Calculated properties

Al diffusion along the (21-31) twin boundary in hcp Ru | r2SCAN (remark: this method missed its lab check) | Al–V pair migration energy along [-12-1-3] (Ru sites): 1.78 eV | migration barrier of the pair of substitutional Al and a vacancy on Ru sites (in the plane, perpendicular to [-12-1-3]): 1.78 eV | aluminum interstitial or interstitialcy migration barrier in the [-12-1-3] direction: 1.46 eV | migration barrier of the Al interstitial or interstitialcy (in the plane, perpendicular to [-12-1-3]): 1.98 eV